NbPt2Pd6 in C2/m, (001) face, 11.8 Å thick
functional: r2SCAN+D3(BJ)
WF: 4.95 eV